Calculated properties

* AgZnPO₄ in No. 173: hybrid DFT (HSE06) calculated energy gap 3.8 eV
* Cs2CaTe2 in Ibam: hybrid DFT (HSE06) calculated energy gap 2.9 eV
* WSiO₅ in No. 62: hybrid DFT (HSE06) calculated energy gap 3.3 eV
* In₂SnBr₆ in No. 146: HSE06+D3 calculated energy gap 2.6 eV
* Ti₂SiN in No. 194: hybrid DFT (HSE06) calculated energy gap 0.0 eV
* BaTa₂O₆ in No. 162: hybrid DFT (HSE06) calculated energy gap 6.0 eV [measured: BaTa2O6 (orthorhombic): band gap = 4.1 eV]
* Zn₄TeSe₂S in No. 121: hybrid DFT (HSE06) calculated energy gap 2.4 eV
* Ca₄ZrTi₃Ge₄O₂₀ in No. 2: hybrid DFT (HSE06) calculated energy gap 4.6 eV
* SrMg₂(PO₄)₂ in No. 147, NSP calculation: PBE0 calculated energy gap 7.4 eV
* Cu₃Au₄ in No. 139: DFT (r2SCAN) calculated energy gap 0.0 eV
* 2H-CuAlO2 in P63/mmc: DD-r²SCANH with spin-orbit coupling calculated energy gap 4.0 eV
* CdZnGeS₄ in No. 82: DFT (r2SCAN) calculated energy gap 2.4 eV
* Ag₁₆Mg₇Ga₈SnF₅₆ in No. 12: hybrid DFT (HSE06) calculated energy gap 2.7 eV
* Bi₆MoO₁₂ in No. 148: DD-r²SCANH with spin-orbit coupling calculated energy gap 2.7 eV
* tellurantimony (Sb₂Te₃), NSP calculation: DFT (r2SCAN) calculated energy gap 0.5 eV [measured: Sb2Te3 (tetradymite, R-3m): band gap = 0.3 eV (298 K)]
* Hf5Re4Cu in P4/mmm: DFT (r2SCAN) calculated energy gap 0.0 eV